Simulation summary

Crystal	Case	Method	Remark	Initial-state In 1s binding-energy shift (relative to its element's mean in the defect-free film) [eV]	Initial-state In 1s binding-energy shift (relative to the same atom without the defect) [eV]
a-InGaZnO<sub>4</sub> model prepared by cooling at 270 K/ps	In atom (bonded to 5 O; 3.56 Å from the defect) at an O vacancy (charge +2; the missing O was bonded to 1 In, 1 Ga and 2 Zn; nearest metals In at 2.2 Å, Ga at 2.4 Å, Zn at 2.4 Å, Zn at 2.5 Å and In at 3.6 Å)	r²SCAN	not checked against measurements; a learned potential made the glass; without the cell's charged background, about 0.2 eV higher per unit of positive charge; with the core hole its sign may differ	0.55	0.22